When hBN containing C_B defects at (-2,0) and (0,0) and C_N defects at (-1,-1) and (0,-1) is calculated with ΔSCF with r2SCAN, the triplet above the ground state is 1.21 eV.